When Mg2ScZn6 in P6/mmm, No. 191 is calculated with PBEsol, the lowest zone-centre optic mode frequency (negative when imaginary) is 78.25 1/cm.

We ran PBEsol on ordered Mg0.75Hg0.25Te in P-43m, No. 215 (ε_[001] = +1.5%, uniaxial) and found that its lowest zone-centre optic mode frequency (negative when imaginary) is 30.54 1/cm.

When NbSiBi in P4/nmm, No. 129 is calculated with r2SCAN, the lowest zone-centre optic mode frequency (negative when imaginary) is 82.08 1/cm.

We ran rev-vdW-DF2 on monteponite (cadmium oxide) ((110)-plane biaxial strain: -1.5%) and found that its lowest zone-centre optic mode frequency (negative when imaginary) is 250.3 1/cm.

When Hf2NbSn in P4/mmm is calculated with HSE06, the lowest zone-centre optic mode frequency (negative when imaginary) is 100.7 1/cm.

We ran PET-OMAD-S (machine-learned potential) on CuGeSb in P2_13, No. 198 and found that its lowest zone-centre optic mode frequency (negative when imaginary) is 56.57 1/cm.

When WGe2 in I4/mmm (+1% uniaxial strain along [110]) is calculated with r2SCAN, the lowest zone-centre optic mode frequency (negative when imaginary) is 157.5 1/cm.

When Al2Si in P-3m1, No. 164 is calculated with rVV10, the lowest zone-centre optic mode frequency (negative when imaginary) is 175.4 1/cm.

When Ba3IrO6 in C2/m is calculated with MACE-MPA-0 (machine-learned potential) (remark: not the ground state), the lowest zone-centre optic mode frequency (negative when imaginary) is 65.91 1/cm.

When In6PSb5 in C222, No. 21 is calculated with PET-OMat-S (machine-learned potential), the lowest zone-centre optic mode frequency (negative when imaginary) is 36.28 1/cm.

When Sr2IrH5 in I4mm, No. 107 (uniaxial ε_[001] = +3.6%, ε_⊥ = 0) is calculated with r2SCAN, the lowest zone-centre optic mode frequency (negative when imaginary) is 108.3 1/cm.

We ran HSE06 on MoPd4 in R-3m, No. 166 and found that its lowest zone-centre optic mode frequency (negative when imaginary) is 52.91 1/cm.

When Fe2BiSbO8 in Immm, No. 71 (ε_[100] = +1.6%, uniaxial) is calculated with SevenNet-0 (machine-learned potential), the lowest zone-centre optic mode frequency (negative when imaginary) is 68.54 1/cm.

When Au2WS4 in I-42m (on the lattice of Ag2WS4) is calculated with rVV10, the lowest zone-centre optic mode frequency (negative when imaginary) is 26.97 1/cm.

We ran r2SCAN on W in Pm-3n (+1.5% biaxial strain in the (001) plane, other dimensions held) and found that its lowest zone-centre optic mode frequency (negative when imaginary) is 93.68 1/cm.

We ran PET-OMat-S (machine-learned potential) on Sc3Zn2Ga in P-3m1, No. 164 and found that its lowest zone-centre optic mode frequency (negative when imaginary) is 100.5 1/cm.